Calculated properties

| Compound | Space group | Method | Lowest q = 0 optical phonon frequency ν_opt (minus sign if imaginary) [cm-1] |
|---|---|---|---|
| KSbO₂ | R3̄m, rhombohedral | DFT-PBEsol | -164.0 |